Simulation summary

1. amorphous indium gallium zinc oxide with an atomic ratio of In:Ga:Zn = 1:4:1, O atom (neighbours Ga at 1.92 Å (which has 5 O), Ga at 1.95 Å (3 O), Zn at 2.04 Å (4 O), Ga at 2.14 Å (6 O); 2.47 Å from the defect) at an O vacancy holding two H (charge 0; as two H on metals; the missing O was bonded to 1 In, 1 Ga and 1 Zn; nearest metals Ga at 1.7 Å, Zn at 2.1 Å, In at 2.3 Å, Ga at 3.3 Å and Ga at 3.7 Å): HSE06 on r2SCAN geometries (remark: such values missed their lab check; a learned potential made the glass) electric quadrupole coupling constant C_Q of the O-17 nucleus -2.40 MHz, quadrupolar asymmetry parameter ηQ 0.67
2. In-Ga-O in the amorphous phase (In:Ga at. ratio 2:1), O atom (of a hydroxyl; neighbours Ga at 1.92 Å (which has 4 O), Ga at 2.17 Å (5 O), In at 2.37 Å (6 O); H at 0.994 Å; 0.99 Å from the defect) at interstitial H (charge +1; as a hydroxyl; nearest metals Ga at 2.2 Å, Ga at 2.5 Å, In at 2.7 Å, In at 2.8 Å and Ga at 2.8 Å): LAK on r2SCAN geometries (remark: such values missed their lab check; a learned potential made the glass) electric quadrupole coupling constant C_Q of the O-17 nucleus 4.54 MHz, quadrupolar asymmetry parameter ηQ 0.89
3. Ga-Zn-O in the amorphous phase (Ga:Zn at. ratio 1:1), O atom (bonded to 2 Ga and 2 Zn at 1.91 to 2.25 Å), defect-free quenched configuration #8: LAK on r2SCAN geometries (remark: such values missed their lab check; a learned potential made the glass) electric quadrupole coupling constant C_Q of the O-17 nucleus 3.50 MHz
4. Ga-Zn-O in the amorphous phase (Ga:Zn at. ratio 1:5), O atom (bonded to 4 Zn; 3.29 Å from the defect) at interstitial H (charge +1; as a hydroxyl; nearest metals Zn at 2.6 Å, Zn at 2.6 Å, Zn at 2.7 Å, Zn at 3.1 Å and Ga at 3.4 Å): r2SCAN (remark: such values missed their lab check; a learned potential made the glass; includes a lasting rearrangement of the glass) electric quadrupole coupling constant C_Q of the O-17 nucleus 1.20 MHz, quadrupolar asymmetry parameter ηQ 0.78
5. amorphous indium gallium zinc oxide with an atomic ratio of In:Ga:Zn = 1:2:1, O atom (bonded to 1 In and 2 Ga at 1.84 to 2.15 Å), defect-free quenched configuration #6: r2SCAN with semicore states (remark: such values missed their lab check; a learned potential made the glass) electric quadrupole coupling constant C_Q of the O-17 nucleus 4.19 MHz
6. In-Zn-O in the amorphous phase (In:Zn at. ratio 1:1), O atom (bonded to 2 In and 2 Zn; 3.14 Å from the defect) at an O vacancy (charge 0; the missing O was bonded to 2 In and 2 Zn; nearest metals Zn at 1.7 Å, In at 1.8 Å, In at 2.1 Å, Zn at 2.3 Å and Zn at 3.0 Å): LAK on r2SCAN geometries (remark: such values missed their lab check; a learned potential made the glass) electric quadrupole coupling constant C_Q of the O-17 nucleus 1.67 MHz
7. amorphous indium gallium zinc oxide with an atomic ratio of In:Ga:Zn = 1:3:6, O atom (bonded to 1 In, 1 Ga and 1 Zn; 2.82 Å from the defect) at an O vacancy holding two H (charge +2; as one H on metal and a hydroxyl; the missing O was bonded to 4 Zn; nearest metals Zn at 1.8 Å, Zn at 2.1 Å, Zn at 2.7 Å, Zn at 2.9 Å and Ga at 3.5 Å): HSE06 on r2SCAN geometries (remark: such values missed their lab check; a learned potential made the glass) electric quadrupole coupling constant C_Q of the O-17 nucleus 5.31 MHz
8. amorphous indium gallium zinc oxide with an atomic ratio of In:Ga:Zn = 3:2:1, O atom (bonded to 4 In at 2.18 to 2.23 Å), defect-free quenched configuration #8: r2SCAN with semicore states (remark: such values missed their lab check; a learned potential made the glass) electric quadrupole coupling constant C_Q of the O-17 nucleus -1.91 MHz
9. underdense amorphous InGaZnO4 of density 5.53 g/cm³, O atom (bonded to 3 In and 1 Zn; 3.80 Å from the defect) at an O vacancy with one H 2.5 Å away (charge -1; as H on metal; the missing O was bonded to 4 In; the metals nearest to the vacant site are In at 1.9 Å, In at 2.0 Å, In at 2.5 Å, In at 2.7 Å and Ga at 3.6 Å): HSE06 on r2SCAN geometries (remark: such values missed their lab check; a learned potential made the glass; metals trap two of the electrons, and in HSE06 such forms are almost never as stable as charge +1; includes a lasting rearrangement of the glass) electric quadrupole coupling constant C_Q of the O-17 nucleus -1.47 MHz
10. In-Zn-O in the amorphous phase (In:Zn at. ratio 1:5), O atom (bonded to 2 In and 2 Zn; 3.71 Å from the defect) at an O vacancy holding one H (charge +1; as H on metal; the missing O was bonded to 2 In and 2 Zn; nearest metals Zn at 2.0 Å, In at 2.2 Å, Zn at 2.3 Å, In at 2.4 Å and In at 2.8 Å): HSE06 on r2SCAN geometries (remark: such values missed their lab check; a learned potential made the glass) electric quadrupole coupling constant C_Q of the O-17 nucleus -2.84 MHz
11. amorphous indium gallium zinc oxide with an atomic ratio of In:Ga:Zn = 5:1:3, O atom (bonded to 1 In, 1 Ga and 2 Zn at 1.90 to 2.22 Å), defect-free quenched configuration #6: LAK on r2SCAN geometries (remark: such values missed their lab check; a learned potential made the glass) electric quadrupole coupling constant C_Q of the O-17 nucleus 2.18 MHz
12. In-Zn-O in the amorphous phase (In:Zn at. ratio 2:1), O atom (bonded to 2 In and 1 Zn; 3.41 Å from the defect) at an O vacancy with one H 2.7 Å away (charge -1; as H on metal; the missing O was bonded to 3 In and 1 Zn; the metals nearest to the vacant site are In at 1.5 Å, In at 2.1 Å, Zn at 2.2 Å, In at 2.4 Å and In at 3.7 Å): HSE06 on r2SCAN geometries (remark: such values missed their lab check; a learned potential made the glass; it may ionize in a larger cell; metals trap two of the electrons, and in HSE06 such forms are almost never as stable as charge +1) electric quadrupole coupling constant C_Q of the O-17 nucleus 4.92 MHz
13. In-Ga-O in the amorphous phase (In:Ga at. ratio 1:5), O atom (bonded to 3 Ga; 3.69 Å from the defect) at an O vacancy (charge +2; the missing O was bonded to 3 Ga; nearest metals Ga at 1.9 Å, Ga at 1.9 Å, Ga at 2.0 Å, Ga at 3.5 Å and Ga at 3.6 Å): r2SCAN (remark: such values missed their lab check; a learned potential made the glass) electric quadrupole coupling constant C_Q of the O-17 nucleus 4.76 MHz, quadrupolar asymmetry parameter ηQ 0.53
14. Ga-Zn-O in the amorphous phase (Ga:Zn at. ratio 1:2), O atom (bonded to 2 Ga and 2 Zn; 3.55 Å from the defect) at an O vacancy (charge 0; the missing O was bonded to 4 Zn; nearest metals Zn at 1.4 Å, Zn at 1.4 Å, Zn at 1.7 Å, Zn at 3.1 Å and Zn at 3.4 Å): HSE06 on r2SCAN geometries (remark: such values missed their lab check; a learned potential made the glass) electric quadrupole coupling constant C_Q of the O-17 nucleus -3.76 MHz
15. In-Zn-O in the amorphous phase (In:Zn at. ratio 5:1), O atom (bonded to 3 In at 2.01 to 2.17 Å), defect-free quenched configuration #3: r2SCAN with semicore states (remark: such values missed their lab check; a learned potential made the glass) electric quadrupole coupling constant C_Q of the O-17 nucleus -3.63 MHz
16. Ga-Zn-O in the amorphous phase (Ga:Zn at. ratio 2:1), O atom (bonded to 2 Ga; to 2 Ga and 1 Zn without the defect; 1.78 Å from the defect) at interstitial H (charge +1; as a hydroxyl; nearest metals Ga at 2.4 Å, Ga at 2.4 Å, Ga at 2.6 Å, Ga at 2.9 Å and Ga at 2.9 Å): LAK on r2SCAN geometries (remark: such values missed their lab check; a learned potential made the glass; includes a lasting rearrangement of the glass) electric quadrupole coupling constant C_Q of the O-17 nucleus 4.35 MHz
17. amorphous In-Ga-Zn oxide (In:Ga:Zn = 3:1:1), O atom (bonded to 2 In and 1 Ga; 3.00 Å from the defect) at interstitial H (charge -1; as H on metal; nearest metals Zn at 1.6 Å, In at 2.3 Å, In at 2.6 Å, Zn at 3.7 Å and Ga at 3.7 Å): r2SCAN (remark: such values missed their lab check; a learned potential made the glass; usually not the lowest form at this charge; includes a lasting rearrangement of the glass) electric quadrupole coupling constant C_Q of the O-17 nucleus 4.48 MHz, quadrupolar asymmetry parameter ηQ 0.84
18. Ga2O3 (amorphous), O atom (bonded to 3 Ga; 3.48 Å from the defect) at interstitial H (charge -1; as a hydroxyl; nearest metals Ga at 2.4 Å, Ga at 2.5 Å, Ga at 2.7 Å, Ga at 3.3 Å and Ga at 3.3 Å): r2SCAN (remark: such values missed their lab check; a learned potential made the glass; metals trap two of the electrons; includes a lasting rearrangement of the glass) electric quadrupole coupling constant C_Q of the O-17 nucleus 4.73 MHz, quadrupolar asymmetry parameter ηQ 0.37
19. In-Ga-O in the amorphous phase (In:Ga at. ratio 3:1), O atom (bonded to 4 In at 2.11 to 2.28 Å), defect-free quenched configuration #6: LAK on r2SCAN geometries (remark: such values missed their lab check; a learned potential made the glass) electric quadrupole coupling constant C_Q of the O-17 nucleus -1.14 MHz
20. amorphous In-Ga-Zn oxide (In:Ga:Zn = 5:1:6), O atom (bonded to 1 In, 1 Ga and 1 Zn; to 1 In, 1 Ga and 2 Zn without the defect; 1.94 Å from the defect) at an O vacancy holding one H (charge +1; as H on metal; the missing O was bonded to 2 In and 2 Zn; nearest metals Zn at 2.0 Å, In at 2.1 Å, In at 2.1 Å, Ga at 3.7 Å and Ga at 3.7 Å): LAK on r2SCAN geometries (remark: such values missed their lab check; a learned potential made the glass; includes a lasting rearrangement of the glass) electric quadrupole coupling constant C_Q of the O-17 nucleus 3.05 MHz
21. amorphous indium gallium zinc oxide with an atomic ratio of In:Ga:Zn = 1:3:2, O atom (bonded to 1 In, 2 Ga and 1 Zn at 1.96 to 2.16 Å), defect-free quenched configuration #8: r2SCAN with semicore states (remark: such values missed their lab check; a learned potential made the glass) electric quadrupole coupling constant C_Q of the O-17 nucleus -3.04 MHz
22. In-Ga-O in the amorphous phase (In:Ga at. ratio 1:1), O atom (bonded to 3 In and 1 Ga; 3.17 Å from the defect) at an O vacancy holding one H (charge +1; as H on metal; the missing O was bonded to 2 In and 2 Ga; nearest metals Ga at 1.6 Å, In at 2.2 Å, In at 2.3 Å, Ga at 2.6 Å and Ga at 3.6 Å): r2SCAN (remark: such values missed their lab check; a learned potential made the glass) electric quadrupole coupling constant C_Q of the O-17 nucleus 1.88 MHz, quadrupolar asymmetry parameter ηQ 0.86
23. amorphous indium gallium zinc oxide with an atomic ratio of In:Ga:Zn = 2:1:3, O atom (bonded to 1 In, 1 Ga and 2 Zn at 1.89 to 2.20 Å), defect-free quenched configuration #5: LAK on r2SCAN geometries (remark: such values missed their lab check; a learned potential made the glass) electric quadrupole coupling constant C_Q of the O-17 nucleus 3.17 MHz
24. amorphous indium gallium zinc oxide with an atomic ratio of In:Ga:Zn = 1:1:4, O atom (bonded to 1 Ga and 2 Zn; 2.82 Å from the defect) at interstitial H (charge +1; as a hydroxyl; nearest metals Zn at 2.4 Å, Zn at 2.4 Å, Zn at 2.4 Å, Zn at 2.6 Å and In at 2.7 Å): HSE06 on r2SCAN geometries (remark: such values missed their lab check; a learned potential made the glass; includes a lasting rearrangement of the glass) electric quadrupole coupling constant C_Q of the O-17 nucleus 4.96 MHz